When In₂MnHfTiS₆ (C2) is calculated with DFT-PBEsol, the largest spin moment on one atom is 3.778 μB and the energy of mixing from In2MnHf2S6 and In2MnTi2S6 in the C2/m structure is 6.404 meV/atom. We ran DFT (r2SCAN) on the (001) surface of FrVTe2 (C2/c) (8.5 Å film) and found that its largest spin moment on one atom is 2.233 μB. We ran DFT-PBEsol on a Ge(As) center in BaTa₂As₂O₁₁ (R3̄m) (12.5% Ge) (remark: doubtful: the cell's symmetry or starting geometry may have kept it from a lower structure) and found that its largest spin moment on one atom is 0.385 μB. When SrNi₄O₈ (R3̄m) is calculated with DFT (LDA) (remark: doubtful: the moment doesn't fit the electron count, so bands are partly filled on this k-mesh), the largest spin moment on one atom is 1.041 μB. We ran DFT (r2SCAN) on a double perovskite La₂ZnRhO₆(010) slab (5.7 Å film) and found that its largest spin moment on one atom is 0.526 μB. We ran r²SCAN+rVV10 on Re substituting for Zr in ZrO2 (Pca21) (1 in 8) (remark: doubtful: differences from other cells or methods may come from unequal k-meshes, smearings or other settings) and found that its largest spin moment on one atom is 1.698 μB. When Ti₄MnSe₈ (R3̄m) is calculated with DFT-PBEsol, the largest spin moment on one atom is 4.016 μB. When SrMoF₆ (R3̄) is calculated with HISS, the largest spin moment on one atom is 1.306 μB. We ran hybrid DFT (HSE06) on Mg₃Ni₂O₆ (I4/mmm) and found that its largest spin moment on one atom is 0.783 μB. When a HNiOCl(010) slab (R3m) (6.5 Å film) is calculated with hybrid DFT (HSE06) (remark: doubtful: the result may have an error that comes from the set-up or the analysis), the largest spin moment on one atom is 1.709 μB. When brannerite-type UTi₂O₆ is calculated with DFT (r2SCAN), the largest spin moment on one atom is 1.876 μB. When rock-salt NdP is calculated with mBEEF (remark: doubtful: the cell isn't fully relaxed), the largest spin moment on one atom is 2.804 μB. Experimentally, it has an ordered moment of 1.8 μB (cubic, for Nd, 4.2 K). When a F(O) center in a sheet of NiO₂ (1 in 24) is calculated with r²SCAN+rVV10 (remark: doubtful: differences from other cells or methods may come from unequal k-meshes, smearings or other settings), the largest spin moment on one atom is 0.342 μB. We ran AM05 on CsOsF₆ (R3̄m) and found that its largest spin moment on one atom is 2.164 μB. We ran hybrid DFT (HSE06) on a Ce₂O₂S(112̄0) slab (P3̄m1) (3.9 Å film) and found that its largest spin moment on one atom is 0.897 μB. We ran hybrid DFT (HSE06) on the (100) surface of Mn2Sn3O8 (C2/m) (10.0 Å film) and found that its largest spin moment on one atom is 4.358 μB.